Task: estimate the DFT-r2SCAN result for a Zn atom (bonded to 4 O; 3.47 Å from the defect) at interstitial H (charge -1; as H on metal; nearest metals Zn at 1.7 Å, In at 1.9 Å, In at 3.4 Å, Zn at 3.5 Å and Ga at 3.5 Å) in amorphous InGaZnO4 of low density (4.75 g/cm³) (remark: such values missed their lab check; a learned potential made the glass; usually not the lowest form at this charge; includes a lasting rearrangement of the glass).
Answer: ⁶⁷Zn quadrupolar coupling constant C_Q 18.0 MHz and η (EFG) 0.36